DFT results

Q: What does DFT-r2SCAN give for ordered ZnSn0.5Ge0.5As2 in I-4 (at 600 K)?
A: The lattice component of thermal conductivity (κ_l) is 7.2 W/(m K), the isotope-pure lattice thermal conductivity (LTC) is 7.2 W/(m K), the lattice thermal conductivity κ_L for 100 nm grains is 3.8 W/(m K), the lattice contribution to the thermal diffusivity is 4.2 mm²/s, the isochoric heat capacity per unit volume is 1.71 MJ/(m³ K) and the heat-capacity-weighted phonon–phonon linewidth in per cent of frequency is 2.0.